Formula & Space group & System & Functional & Remark & Result \\
\hline
(11-20) face of 4H-SiC, initially bare, after uptake of 22.4 F per square nanometre & - & removal of one surface atom as SiF4(g), 1.07 nm² cell & HSE06//r²SCAN+rVV10 & not checked against measurements; a rebuilt layer, which a real surface needn't reach; an upper bound & removal energy at the easiest site found, with any ligands taken from the surface 1.91 eV \\
the aqueous cleavage of the Ga-O bond of Ga(OH)2(H2O)-OSn(OH)3 (a cluster model of an oxide of In, Ga, Zn or Sn, such as IGZO or ITO) by H3PO4 & - & 3 further explicit waters, etchant at 1 mol/L, a path on which the metal first binds the new group & ωB97M-V/C-PCM//B3LYP-D4 & this method missed its lab check; the change with temperature is unreliable; rough, as its top isn't a saddle; the metal has fewer neighbors than in many solids, so may react far more easily than its film; the metal may hold too few waters; ωB97M-V's barriers on metals are below measured ones; forms with a further bridge, which can be much lower, were left out & log10 of the pseudo-first-order Eyring rate constant per bond in s⁻¹ at 80 °C and 1 mol/L etchant 7.7; log10 of the pseudo-first-order Eyring rate constant per bond in s⁻¹ at 160 °C and 1 mol/L etchant 8.7 \\
MgO & Fm-3m, cubic & complex formed by a F atom occupying an O lattice site and a Ga atom occupying a Mg lattice site, in its lowest form at each charge & r2SCAN & not checked against measurements & relaxation volume of the defect with charge 0 12.1 Å3; strain derivative of the formation energy in charge state 0 under tensile biaxial strain in the (001) plane -174 meV/%; formation energy change per unit tensile strain under [110] uniaxial stress, defect charge 0 -83 meV/% \\
reaction TiCpCl2* → TiCl2* + (Cp)* on Si/Ti-terminated C54-TiSi2(131) (axes a < b < c) & - & - & rev-vdW-DF2 & this method puts whole depositions too far uphill & reaction energy for separately adsorbed reactants and products -0.27 eV \\
an O vacancy with added N near the interface of SiO2 on the polar faces of 4H-SiC & - & 0.7 Å into the amorphous SiO2 from interface 2, the C face, (000-1), of 4H-SiC against SiO2 & HSE06 & one site in one model; this method missed its lab check & one third of the trace of the 14N hyperfine tensor A, atom with the most spin, charge state 0 26.0 MHz \\
amorphous Y2O3 & - & reaction Y-O + H2 → Y-H + H-O of one molecule with one Y-O bond, lowest found in a search over such bonds & PBE0-D3(BJ) on r²SCAN+rVV10 geometries & the same calculation in r2SCAN+rVV10 missed its lab check on reaction energies; a learned potential made the glass; the search is unsure in glasses with a metal; the attacked bond doesn't fully break & energy of the product minus that of the free molecule plus the empty glass -0.27 eV \\
amorphous Ga-Zn-O with Ga:Zn = 1:5 & - & Ga atom (bonded to 4 O; 3.95 Å from the defect) at an O vacancy (charge 0; the missing O was bonded to 1 Ga and 3 Zn; nearest metals Ga at 1.4 Å, Zn at 1.7 Å, Zn at 2.0 Å, Zn at 2.3 Å and Zn at 3.4 Å) & LAK on r²SCAN geometries & such values missed their lab check; a learned potential made the glass & ⁷¹Ga NMR quadrupolar coupling parameter C_Q 14.9 MHz \\
amorphous Ta2O5 with 4.7 OH per nm² & - & C atom (in C6H16HfN2; bonded to 2 H, N and C; one of 2 alike) of the adsorbed product of the step O-H* + O-Hf(NEtMe)3* → (O)2Hf(NEtMe)2* + HNEtMe (earlier: Hf(NEtMe)4 binds at O-H and loses NEtMe as HNEtMe), coverage 0.79 per nm² & HSE06 ΔSCF on r²SCAN+rVV10 geometries & its lab check passed, but had no case like this; one small patch, and a learned potential made the glass; the surface is metastable, as it has a lower form; the product may have lower forms & E$_{B}$(C 1s) (adsorbate-free surface E$_{vac}$ = 0, calibrated to one experimental line) 290.41 eV \\
ordered Hf$_{0.5}$Zr$_{0.5}$O$_{2}$ & Pc, monoclinic & complex formed by a La atom occupying a Hf lattice site and a vacant O site, polar orthorhombic phase, Hf and Zr in alternate (001) planes, charge 0, spin 1/2, on the O site with 2 Hf and 1 Zr at a mean 2.11 Å, about C1 symmetry, nucleus: Zr with 7 O at 2.04 to 2.27 Å, 3.53 Å from the atom with the most spin & DD-PBE0 on HSE06 geometries & the isotropic part is numerically unsure by about 3 MHz; the isotropic part lacks core polarization & ⁹¹Zr Fermi contact term A$_{iso}$ -14.4 MHz \\
AuSn & P63/mmc & NiAs-type structure, in shear on (0001) along [2-1-10], other stresses relaxed & r2SCAN & past the first instability in r2SCAN & relative volume change at 17.5% shear strain 2.1 %; relative volume change at 21% shear strain 3.0 %; relative volume change at 22.4% shear strain 3.5 %; relative volume change at 24.5% shear strain 4.1 %; relative volume change at 28% shear strain 5.5 % \\
rock salt ZnO with S on 4.17% of the anion sites & - & stress-free, Zn48O46S2 cell & PBEsol & the same calculation in r2SCAN+rVV10 missed its lab check & energy difference from the wurtzite phase, E − E$_{wurtzite}$ 257.0 meV per formula unit \\
amorphous oxide with a metal composition of In:Ga:Zn = 3:2:1 & - & O atom (bonded to 2 In, 1 Ga and 1 Zn; 3.84 Å from the defect) at an O vacancy (charge 0; the missing O was bonded to 1 In, 1 Ga and 2 Zn; nearest metals In at 1.7 Å, Zn at 1.9 Å, Zn at 2.2 Å, Ga at 2.6 Å and In at 3.6 Å) & r2SCAN & such values missed their lab check; a learned potential made the glass; includes a lasting rearrangement of the glass & nuclear quadrupole coupling constant C_Q of ¹⁷O -2.75 MHz; asymmetry parameter η of the electric field gradient tensor 0.56 \\
ferroelectric Pca2_1 Hf$_{0.5}$Zr$_{0.5}$O$_{2}$(001) film sandwiched between Hf-terminated HfN(111) electrodes under short-circuit conditions & - & 8 cation planes thick, ordered alloy, rock-salt HfN strained to fit the film, abrupt single-domain model, polarization counted from cubic fluorite & PBEsol on r²SCAN+rVV10 geometries & the same calculation in r2SCAN+rVV10 missed its lab check; the electrode is strained by up to 5.3%; includes any change in the interface's bonding & ferroelectric modulation of the electron barrier height (polarisation away from minus towards the electrode) 0.48 eV \\
the reaction SiHN(C(CH3)(NCH(CH3)2))(CH(CH3)2)* → SiN(C(CH3)(NCH(CH3)2))(CH(CH3)2)* + H* on Ni/Si-terminated NiSi(010) (axes b < a < c) & - & - & r²SCAN+rVV10//rev-vdW-DF2 & the same calculation in rev-vdW-DF2 missed its lab check & forward barrier E$_{a}$,fwd, referenced to the adsorbed reactant 0.59 eV \\
gaseous TaH4Cp & - & - & ωB97X-D3(BJ) & - & μ 4.16 D \\
amorphous oxide with a metal composition of In:Ga:Zn = 1:2:1 & - & O atom (bonded to 1 In, 1 Ga and 1 Zn; 2.78 Å from the defect) at an O vacancy holding two H (charge +2; as one H on metal and a hydroxyl; the missing O was bonded to 2 Ga and 1 Zn; nearest metals Ga at 1.6 Å, Zn at 2.7 Å, Ga at 2.8 Å, Ga at 2.8 Å and Ga at 3.1 Å) & HSE06 on r²SCAN geometries & such values missed their lab check; a learned potential made the glass & nuclear quadrupole coupling constant C_Q of ¹⁷O 3.66 MHz \\
N on O's site in a stack of monoclinic HfO2(001) between TiN(111) electrodes & - & 8.4 Å from the electrode's outer plane at interface 1, in the monoclinic HfO2, at a site bonded to 3 Hf, 6.3×10¹³ per cm² & LAK & one site in one model; not checked against measurements & formation energy at the Fermi energy of the electrode, using N$_{2}$ and O$_{2}$ molecules as chemical potential references 3.21 eV \\
m-HfO$_{2}$ & - & complex formed by an Al atom occupying a Hf lattice site and a Nb atom occupying a Hf lattice site, charge +1, spin 1/2, about C1 symmetry, nucleus: Al with 6 O at 1.84 to 2.09 Å, part of the defect, 2.07 Å from the atom with the most spin & PBEsol on HSE06 geometries & a lower, rearranged state exists; the sign means little, as η is near 1 & quadrupole coupling constant C$_{Q}$(²⁷Al) -5.28 MHz \\
TS for inward diffusion of O at Ru(0001) & - & the most weakly bound atom of an adsorbed layer of 10.5 O atoms/nm² (6 per cell), with the others left on the surface, between its most stable site up to 2.15 Å deep and that 2.15 to 4.3 Å deep & rev-vdW-DF2 & - & O height above the topmost atoms of the clean surface -2.88 Å; distance between O and the closest Ru atom 1.88 Å; minimum separation between this O and the remaining O adatoms 4.57 Å; Bader charge on O -0.94 e \\
single Co adatom on monolayer h-BN under 1.5% of biaxial tension & - & - & r²SCAN+rVV10 & this method missed its lab check on metal adatoms & adatom binding energy relative to the free atom (negative = bound) -0.807 eV \\
hydroxylated α-Al2O3(0001), with 15.3 bridging OH per nm² & - & band of the antisymmetric C-H stretch of CH3 bonded to Si (6 modes per cell) at the reacting site before the step O-SiMe3* + ZnEt2 → O-ZnEt* + SiMe3Et (earlier: SiMe3(NMe2) binds at O-H and loses NMe2 as HNMe2), 1.4 nm² cell & r²SCAN+rVV10 & such values missed their lab check in r2SCAN+rVV10 & ν̃_harm of the band's lowest-wavenumber component 3071 cm^-1; harmonic frequency ω of the band's highest-frequency mode 3098 cm^-1 \\
gallium vacancy near the interface of an Al$_{2}$O$_{3}$ layer on the Ga-terminated GaAs(001) surface & - & 0.1 Å into the GaAs from interface 1, the upper cation-terminated (001) face of GaAs against Al2O3, at a site bonded to 2 As + 3 O & HSE06 & one site in one model; a metastable level; includes a wider rearrangement of the stack; the defect moves or rebonds away from this site; not converged with the cell's size; this method missed its lab check & +1/0 CTL relative to the GaAs VBM 0.47 eV; thermodynamic transition level (+1/0), energy below the conduction band edge of GaAs 0.78 eV; Fermi level above the amorphous Al$_{2}$O$_{3}$ VBM at which charge states +1 and 0 have equal formation energy 3.24 eV; CTL (+1/0) depth below the a-Al$_{2}$O$_{3}$ CBM 2.20 eV \\
amorphous Ga-Zn-O with Ga:Zn = 1:1 & - & O atom (bonded to 2 Ga and 2 Zn; 3.21 Å from the defect) at an O vacancy (charge 0; the missing O was bonded to 1 Ga and 3 Zn; nearest metals Zn at 1.6 Å, Zn at 1.6 Å, Zn at 1.9 Å, Ga at 2.2 Å and Ga at 3.2 Å) & r2SCAN & such values missed their lab check; a learned potential made the glass & nuclear quadrupole coupling constant C_Q of ¹⁷O 1.43 MHz; asymmetry parameter η of the electric field gradient tensor 0.61 \\
Si0.5Ge0.5(100)-(2×1), with one H on each dimer atom & - & etch step (*Ge)(*Si)(*SiH)GeF + HF(g) → (*Si)(*SiH)GeF2 + *GeH (HF breaking the Ge-Ge back bond), at the Ge that starts bonded to F at 1.77, Si at 2.40, Si at 2.47 and Ge at 2.44 Å, whose 2.44 Å bond breaks, 1.22 nm² cell & RPBE//r²SCAN+rVV10 & not checked against measurements; one random arrangement of the alloy & E$_{ads}$ of the reactant (negative if bound) -0.21 eV; reaction energy from separated reactants to product 0.56 eV \\